DFT results

r2SCAN molecular dynamics run on C (space group Fd-3m), recoiling C atom, bonded to 4 C, 184-atom cell at 0 K, kicked along [-1 -0.48 0.9], 16° from pointing at a bonded neighbour, on a line that passes 0.4 Å from the C atom 1.5 Å ahead, one trajectory after a recoil of 56.3 eV finished: PKA displacement magnitude Δr(t = 270.8 fs) = 1.95 Å
r2SCAN molecular dynamics run on SiGe (space group F-43m), recoiling Si atom, bonded to 4 Ge, 144-atom cell at 0 K, kicked along [-1 1 0.2], 43° from pointing at a bonded neighbour, on a line that passes 0.5 Å from the Si atom 3.9 Å ahead, one trajectory after a recoil of 11.9 eV finished: PKA displacement magnitude Δr(t = 415.93 fs) = 4.69 Å, PKA displacement magnitude Δr(t = 619.63 fs) = 4.82 Å
r2SCAN molecular dynamics run on Al₂O₃, O primary knock-on atom (PKA), corundum structure, PKA coordinated by 4 Al, 190-atom supercell at 0 K, recoil direction about 3° off one of its bonds, toward that neighbor, 3° from the direction to a bonded neighbor, 120° from the c axis, impact parameter 0.1 Å with the Al atom 1.9 Å ahead, single trajectory, PKA energy 42.8 eV finished: PKA displacement magnitude Δr(t = 2.48 fs) = 0.55 Å, PKA displacement magnitude Δr(t = 4 fs) = 0.83 Å, PKA displacement magnitude Δr(t = 5.79 fs) = 0.95 Å, PKA displacement magnitude Δr(t = 8.87 fs) = 0.81 Å, PKA displacement magnitude Δr(t = 12.83 fs) = 0.49 Å, PKA displacement magnitude Δr(t = 18.31 fs) = 0.23 Å
r2SCAN molecular dynamics run on HfO₂, O primary knock-on atom (PKA), monoclinic baddeleyite structure, axes a < b < c, β = 99°, bonded to 4 Hf, 192-atom cell at 0 K, kicked along [0.99 -1 -0.94], 71° from pointing at a bonded neighbour, on a line that passes 0.1 Å from the O atom 3.6 Å ahead, one trajectory after a recoil of 14.3 eV (remark: may be off, as a trajectory didn't conserve energy well) finished: PKA displacement magnitude Δr(t = 2.58 fs) = 0.34 Å, PKA displacement magnitude Δr(t = 4.34 fs) = 0.56 Å, PKA displacement magnitude Δr(t = 6.15 fs) = 0.78 Å, PKA displacement magnitude Δr(t = 9.01 fs) = 1.12 Å, PKA displacement magnitude Δr(t = 13.26 fs) = 1.56 Å, PKA displacement magnitude Δr(t = 18.42 fs) = 1.99 Å